## thermal ALD of Mo on Mo(110) from MoOCl4, then (CH3)3CNH2, doses: 10 Pa for 2 s then 100 Pa for 10 s, with 5 s purges
a mean-field microkinetic model on optB88-vdW//rev-vdW-DF2 (worse than guessing on published processes) results
remark: this model missed its lab check; saturation is unsure, as dense layers rebuild the surface; no growth of Mo, with solid MoCl2 favoured; that may be false, as this functional puts deposition too far uphill; not yet steady
net GPC (Mo, 100 °C): 0.00 atoms/nm²